| formula | space group | system | theory | remark | ²⁷Al isotropic hyperfine coupling constant [MHz] | ²⁷Al anisotropic hyperfine constant b (A∥ = a + 2b) [MHz] |
|---|---|---|---|---|---|---|
| 2H-aluminum nitride | - | Au on the Al site, charge 0, spin 1, about C1 symmetry, nucleus: Al with 4 N at 1.87 to 1.89 Å, 3.22 Å from the atom with the most spin | HSE | the isotropic part lacks core polarization | -7.31 | 0.34 |
| α-aluminum oxide | R-3c | Na on the Al site, charge +1, spin 3/2, about C3 symmetry, nucleus: Al with 6 O at 1.81 to 2.03 Å, 1.88 Å from the atom with the most spin, mean of 3 alike | r²SCAN on HSE06 geometries | the ground state is unsure; the isotropic part lacks core polarization | -7.54 | 0.27 |
| ordered Hf0.5Zr0.5O2 | Pc | Al–Ta defect pair (Al_Zr–Ta_Hf), polar orthorhombic phase, Hf and Zr in alternate (001) planes, charge +1, spin 1/2, about C1 symmetry, nucleus: Al with 6 O at 1.92 to 1.98 Å, part of the defect, 1.96 Å from the atom with the most spin | HSE | a lower, rearranged state exists; the isotropic part lacks core polarization | -25.1 | 0.97 |
| hexagonal lanthana | - | Al–Y defect pair (Al_La–Y_La), charge -1, spin 1/2, about Cs symmetry, nucleus: Al with 4 O at 1.78 to 1.82 Å, 1 Y at 3.19 Å and 2 La at 3.24 Å, part of the defect, 3.19 Å from the atom with the most spin | r²SCAN on HSE06 geometries | the isotropic part lacks core polarization | 15.7 | 0.44 |
| hafnon (hafnium orthosilicate) | - | Al–Ti defect pair (Al_Si–Ti_Hf), charge +1, spin 1, about C1 symmetry, nucleus: Al with 4 O at 1.69 to 1.80 Å, part of the defect, 1.8 Å from the atom with the most spin | DD-PBE0 on HSE06 geometries | the isotropic part lacks core polarization | -21.5 | 0.73 |
| sinoite (disilicon dinitride oxide) | - | Al–F defect pair (Al_Si–F_O), charge -1, spin 1/2, about C1 symmetry, nucleus: Al with 3 N at 1.83 to 1.87 Å and 1 F at 1.84 Å, part of the defect, 2.86 Å from the atom with the most spin | HSE | this charge is never the stable one; the isotropic part lacks core polarization | 58.3 | 8.02 |
| alpha-quartz GeO2 | P3121 | Al on Ge's site, charge +1, spin 1, about C2 symmetry, nucleus: Al with 4 O at 1.68 to 1.84 Å, part of the defect, 1.84 Å from the atom with the most spin | r²SCAN on HSE06 geometries | the isotropic part lacks core polarization | -25.1 | -0.58 |
| monoclinic hafnia | - | Al–Nb defect pair (Al_Hf–Nb_Hf), charge -1, spin 1/2, about C1 symmetry, nucleus: Al with 6 O at 1.85 to 2.11 Å, part of the defect, 3.77 Å from the atom with the most spin | PBEsol on HSE06 geometries | the isotropic part lacks core polarization | 3.76 | 0.48 |
| cubic carbon | Fd-3m | Al–N defect pair (Al_C–N_C), charge +1, spin 1/2, about Cs symmetry, nucleus: Al with 1 N at 1.76 Å and 3 C at 1.76 to 1.80 Å, part of the defect, 1.79 Å from the atom with the most spin | r²SCAN on HSE06 geometries | probably depends on the cell's size; the isotropic part lacks core polarization | -17.9 | 15.7 |